Calculated properties

We ran HISS on the (1 1 0) face of Rb2KCoH6 [Fm-3m, cubic] (11.7 Å thick layer) and found that its ionisation energy is 5.16 eV.

We ran PBEsol on BaCaFeN2 [C2/m, monoclinic] (remark: not the ground state) and found that its density of electronic states g(E) within roughly 0.2 eV on either side of the Fermi level is 0.359 states/eV per atom, its electron spin polarization in an energy window around EF is 27.80 %, its isotropic shear modulus μ (Hill approximation) is 25.12 GPa, its Hill-averaged Young's modulus is 65.93 GPa, its maximum local spin moment is 1.310 μB and its Poisson's ratio νH in the Hill approximation is 0.312.

When Cs2TiF4Cl2 [C2/m] is calculated with PBEsol, the calculated band gap is 3.42 eV.

We ran PBEsol on the (11-20) face of Hf3ZrCN2 [R3m, rhombohedral] (8.0 Å thick layer) and found that its density of electronic states g(E) within roughly 0.2 eV on either side of the Fermi level is 0.573 states/eV per atom.